Computed values

formula	space group	functional	net magnetic moment μ [μB/atom]
cesium zinc phosphide CsZnP	P6_3/mmc	r2SCAN+rVV10	0.00
PbFCl-type lanthanum fluorosulfide	-	r2SCAN+rVV10	0.00